gas-phase dissociative ionization e⁻ + GaH3(py) → GaH2(py) + H⁺ + 2 e⁻, py: pyridine by PBE0-D3(BJ)//ωB97X-D3(BJ) (remark: not checked against measurements) => 0 K thermochemical limit for the reaction 16.85 eV
HfCl₄ on the α-cristobalite SiO₂(101) facet with 4.9 Si–CH₃ moieties per nm², not dissociated, surface concentration 0.61E14 cm-2 by ωB97M-V//r2SCAN+rVV10 (remark: not checked against measurements) => adsorption energy, defined as E(adsorbate/surface) − E(surface) − E(free adsorbate) -0.36 eV
Cu(111) with Sn in a quarter of its top layer by PBEsol (remark: the added element's arrangement is assumed) => vacuum work function 4.52 eV
the reaction AlFI* → AlF* + I* on Al/Co-terminated CoAl(110) by harmonic transition-state theory on rev-vdW-DF2 (remark: this method missed its lab check on barriers) => log10(k_rev/s⁻¹) at 300 °C, per site at unit coverages 9.6